We ran PET-OMat-S (machine-learned potential) on a (11-20)-oriented surface of CGeSi3 (space group R-3m, no. 166) (5.4 Å film) and found that its surface formation energy is 0.92 J m-2.
When Mo13W2 (space group P-1, no. 2) is calculated with r²SCAN, the lattice constant a is 5.226 Å, the lattice constant b is 7.051 Å and the unit-cell parameter c is 7.054 Å.
We ran LDA on a (110)-oriented surface of BaPt2Sb2 (space group C2/m, no. 12) (9.5 Å film) and found that its E_vac − E_F is 3.71 eV.
We ran HSE on Ag6Hf3Ti2Zr (space group Cmm2, no. 35) and found that its V/N is 18.8 Å3/atom.
We ran r²SCAN on a neutral platinum-site vacancy in Ca2Ge2Pt (space group C2/m, no. 12) (30-atom cell) and found that its average outward movement of the atoms coordinating the defect site is 0.118 Å and its displacement d_max of the most displaced host atom is 0.162 Å.
We ran WC on neutral palladium on the iron site (next to 6 Ni, 2 Pd and 4 Pt) in Fe3Ni4PdPt4 (space group Pm, no. 6) (24-atom cell) and found that its density of states within about 0.4 eV of the Fermi energy is 0.900 states/eV per atom, its spin polarization near the Fermi level is -42.72 %, its total magnetization of the cell is 24.3 μ_B and its maximum atom-resolved spin moment is 3.139 μ_B.
When a (010)-oriented surface of MoTa6W5 (space group Immm, no. 71) (13.6 Å film) is calculated with GGA-PBEsol, the density of states within about 0.2 eV of the Fermi energy is 0.785 states/eV per atom.
We ran r²SCAN on the (010) surface of Au4Cu5Zn (space group C2/m) (7.7 Å film) and found that its ⟨d_NN⟩ is 2.610 Å, its geometric slab thickness excluding atomic radii is 5.957 Å and its minimum interatomic distance is 2.576 Å.